Simulation summary

Cr2Cu5Ga3 (Pmm2); r2SCAN; energy of formation -0.09 eV/atom
PbO2 (P-3m1); vdW-DF-cx; energy of formation -0.77 eV/atom; vs measured: PbO2 (plattnerite, P42/mnm): formation enthalpy -277.4 kJ/mol (298.15 K)
ordered K0.25Na0.5Li0.25Ge0.5Si0.5 (Pnma); r2SCAN; energy of formation -0.20 eV/atom
GaZr2MoN5 (P1); r2SCAN; energy of formation -1.20 eV/atom
Sn3O5 (P21/c); r²SCAN+rVV10; energy of formation -1.82 eV/atom
Ga2C2ON4 (R-3); r²SCAN+rVV10; energy of formation -0.37 eV/atom
Li8Fe7CoAs8 (P-4m2); r2SCAN; energy of formation -0.49 eV/atom
V3Ni2N (P4132); r2SCAN; energy of formation -0.61 eV/atom
TiNb2O4 (P1); r²SCAN+U; energy of formation -2.73 eV/atom
ordered Mg0.25Hg0.75Te (P-43m); r²SCAN+rVV10; energy of formation -0.36 eV/atom
CuHfO3 (P63cm); r²SCAN+U; energy of formation -2.57 eV/atom
VZnC (P4/mmm); r2SCAN; energy of formation -0.02 eV/atom